First-principles data

Crystal; Method; Superconducting temperature by isotropic Eliashberg theory, with spin-orbit coupling [K]
Cu3Au-type Pt3Pb; isotropic Eliashberg theory in PBEsol, with spin-orbit coupling; 0.0